First-principles data

Q: What does HSE06 give for rock-salt ScSe (Fm-3m) (-1% biaxial strain in the (001) plane)?
A: The lowest zone-center optical phonon frequency (negative if imaginary) is 241.0 cm^-1.

Q: What does HSE12s give for L12 MnNi3 (+0.8% biaxial strain in the (001) plane) (remark: doubtful: the cell isn't fully relaxed)?
A: The lowest zone-center optical phonon frequency (negative if imaginary) is 184.4 cm^-1.

Q: What does MACE-MPA-0 (machine-learned potential) give for CsHO (Cmc21, no. 36) (-1.5% biaxial strain in the (001) plane)?
A: The lowest zone-center optical phonon frequency (negative if imaginary) is 49.77 cm^-1.

Task: estimate the r²SCAN result for Ta6O (C2/m, no. 12) (at 10 GPa).
Answer: lowest zone-center optical phonon frequency (negative if imaginary) 101.5 cm^-1

Q: What does r²SCAN give for TiGeO4 (I-4m2, no. 119) (+2% biaxial strain in the (001) plane)?
A: The lowest zone-center optical phonon frequency (negative if imaginary) is 182.2 cm^-1.

Q: What does PBEsol give for rock salt titanium monocarbide (+1% uniaxial strain along [111])?
A: The lowest zone-center optical phonon frequency (negative if imaginary) is 532.0 cm^-1.

Q: What does r²SCAN give for Fe6InSi (P4/mmm, no. 123) (remark: doubtful: it relaxed to a cell whose proportions differ from the given one's by over 8%)?
A: The lowest zone-center optical phonon frequency (negative if imaginary) is 103.6 cm^-1.

Q: What does PBEsol+D3(BJ) give for Cd3HgS2Te2 (R3m, no. 160)?
A: The lowest zone-center optical phonon frequency (negative if imaginary) is 14.47 cm^-1.

Task: estimate the PBEsol result for Ag2ZnSnTe4 (I-4, no. 82) (+1.5% biaxial strain in the (001) plane).
Answer: lowest zone-center optical phonon frequency (negative if imaginary) 30.09 cm^-1

Task: estimate the r²SCAN result for Y2Ir2In (Immm, no. 71) (+1.5% biaxial strain in the (100) plane).
Answer: lowest zone-center optical phonon frequency (negative if imaginary) 81.17 cm^-1

Task: estimate the PET-OMat-S (machine-learned potential) result for Cs2KRbPt2C4 (Cm, no. 8) (-3% biaxial strain in the (010) plane).
Answer: lowest zone-center optical phonon frequency (negative if imaginary) -28.03 cm^-1

Task: estimate the HSE06 result for HfGeS2 (R-3m) (on the lattice of HfSnS2).
Answer: lowest zone-center optical phonon frequency (negative if imaginary) -62.88 cm^-1